[AM05] tetragonal Sr2SiGeN4 (I-4) (remark: doubtful: it includes the strain energy of another functional's geometry): mixing enthalpy with respect to I-42d SrGeN2 and I-42d SrSiN2 = 4.367 meV/atom